Computed values

low-density non-crystalline InGaZnO$_4$ (mass density 5.53 g/cm³), O atom (bonded to 2 In, 1 Ga and 1 Zn; to 1 In, 1 Ga and 1 Zn without the defect; 2.35 Å from the defect) at interstitial H (charge -1; as H on metal; nearest metals Zn at 1.7 Å, Ga at 1.8 Å, Zn at 2.2 Å, Ga at 2.9 Å and Ga at 3.1 Å) by r2SCAN (remark: such values missed their lab check; a learned potential made the glass; usually not the lowest form at this charge) => electric quadrupole coupling constant C_Q of the O-17 nucleus 5.22 MHz, electric-field-gradient (EFG) asymmetry η 0.37